Computed values

r2SCAN+rVV10 gives Janus monolayer SiGeSe$_2$ of SnS type with Si–Se in the top sublayer and Ge–Se in the bottom sublayer (uniform polarization reversal, lattice kept fixed, s = all-atom arc length along the path) (remark: not checked against measurements) a metal off-centering along the armchair direction at s = 2 Å of -0.42 angstrom, a metal off-centering along the armchair direction at s = 2.27 Å of -0.57 angstrom and a metal off-centering along the armchair direction at s = 2.51 Å of -0.68 angstrom.